DFT results

crystal	case	method	remark	result
amorphous indium gallium oxide with an atomic In:Ga ratio of 1:5	60 Ga atoms, undefected host, quenched structure no. 8	HSE06 on r2SCAN geometries	such values missed their lab check; a learned potential made the glass	mean size of the quadrupole coupling C_Q of ⁷¹Ga (over all) 17.1 MHz; mean size of the quadrupole coupling C_Q of ⁷¹Ga (over the 34 bonded to 4 O) 18.7 MHz; mean size of the quadrupole coupling C_Q of ⁷¹Ga (over the 23 bonded to 5 O) 15.1 MHz; mean size of the quadrupole coupling C_Q of ⁷¹Ga (over the 3 bonded to 6 O) 15.4 MHz
amorphous indium gallium oxide with an atomic In:Ga ratio of 1:2	48 Ga atoms, undefected host, quenched structure no. 8	DFT (r2SCAN)	such values missed their lab check; a learned potential made the glass	mean size of the quadrupole coupling C_Q of ⁷¹Ga (over all) 16.9 MHz; mean size of the quadrupole coupling C_Q of ⁷¹Ga (over the 31 bonded to 4 O) 16.1 MHz; mean size of the quadrupole coupling C_Q of ⁷¹Ga (over the 15 bonded to 5 O) 18.8 MHz
a-InGaZnO4 model prepared by cooling at 3 K/ps	24 Ga atoms, undefected host, quenched structure no. 6	DFT (r2SCAN)	such values missed their lab check; a learned potential made the glass	mean size of the quadrupole coupling C_Q of ⁷¹Ga (over all) 15.8 MHz; mean size of the quadrupole coupling C_Q of ⁷¹Ga (over the 18 bonded to 4 O) 16.4 MHz; mean size of the quadrupole coupling C_Q of ⁷¹Ga (over the 5 bonded to 5 O) 14.1 MHz
amorphous In-Ga-Zn-O (In:Ga:Zn = 3:1:1)	14 Ga atoms, undefected host, quenched structure no. 7	HSE06 on r2SCAN geometries	such values missed their lab check; a learned potential made the glass	mean size of the quadrupole coupling C_Q of ⁷¹Ga (over all) 19.0 MHz; mean size of the quadrupole coupling C_Q of ⁷¹Ga (over the 6 bonded to 4 O) 19.8 MHz; mean size of the quadrupole coupling C_Q of ⁷¹Ga (over the 8 bonded to 5 O) 18.4 MHz
amorphous In-Ga-Zn oxide (In:Ga:Zn = 10:1:1)	6 Ga atoms, defect-free, quenched sample 6	HSE06 on r2SCAN geometries	such values missed their lab check; a learned potential made the glass	mean size of the quadrupole coupling C_Q of ⁷¹Ga (over all) 17.2 MHz; mean size of the quadrupole coupling C_Q of ⁷¹Ga (over the 4 bonded to 4 O) 14.8 MHz
Ga2O3 with an amorphous structure	72 Ga atoms, undefected host, quenched structure no. 6	DFT (r2SCAN)	such values missed their lab check; a learned potential made the glass	mean size of the quadrupole coupling C_Q of ⁷¹Ga (over all) 16.9 MHz; mean size of the quadrupole coupling C_Q of ⁷¹Ga (over the 37 bonded to 4 O) 16.9 MHz; mean size of the quadrupole coupling C_Q of ⁷¹Ga (over the 31 bonded to 5 O) 17.4 MHz; mean size of the quadrupole coupling C_Q of ⁷¹Ga (over the 4 bonded to 6 O) 12.8 MHz
amorphous In-Ga-Zn-O (In:Ga:Zn = 2:1:3)	12 Ga atoms, undefected host, quenched structure no. 3	DFT (r2SCAN)	such values missed their lab check; a learned potential made the glass	mean size of the quadrupole coupling C_Q of ⁷¹Ga (over all) 13.6 MHz; mean size of the quadrupole coupling C_Q of ⁷¹Ga (over the 9 bonded to 4 O) 13.8 MHz; mean size of the quadrupole coupling C_Q of ⁷¹Ga (over the 3 bonded to 5 O) 13.0 MHz
amorphous In-Ga-Zn-O (In:Ga:Zn = 4:1:1)	12 Ga atoms, undefected host, quenched structure no. 5	HSE06 on r2SCAN geometries	such values missed their lab check; a learned potential made the glass	mean size of the quadrupole coupling C_Q of ⁷¹Ga (over all) 14.7 MHz; mean size of the quadrupole coupling C_Q of ⁷¹Ga (over the 7 bonded to 4 O) 14.7 MHz; mean size of the quadrupole coupling C_Q of ⁷¹Ga (over the 5 bonded to 5 O) 14.6 MHz